First-principles data

BaIrS2 in Cmcm by PBEsol -> density of states N(E) averaged over approximately E_F ± 0.4 eV 0.455 states/eV per atom, max. Γ phonon freq. (computed cell) 401.9 cm^-1
ZrZnGa2 in P4/mmm by optB88-vdW -> density of states N(E) averaged over approximately E_F ± 0.4 eV 0.262 states/eV per atom